Computed values

Task: estimate the r2SCAN+rVV10 result for the (100) surface of ZrIrAs in Imm2 (6.2 Å film).
Answer: work function 4.27 eV